Computed values

At the DFT-r2SCAN level, TaN [P-6m2] (WC-type structure, in biaxial tension in (0001), equal strains in the plane, free along its normal) shows a distance between the Ta-N neighbours that the load stretches most (at 0% biaxial strain) of 2.226 Å, a distance between the Ta-N neighbours that the load stretches most (at 0.8% biaxial strain) of 2.233 Å, a distance between the Ta-N neighbours that the load stretches most (at 2% biaxial strain) of 2.245 Å, a distance between the Ta-N neighbours that the load stretches most (at 4% biaxial strain) of 2.266 Å, a distance between the Ta-N neighbours that the load stretches most (at 6% biaxial strain) of 2.288 Å and a distance between the Ta-N neighbours that the load stretches most (at 8% biaxial strain) of 2.311 Å.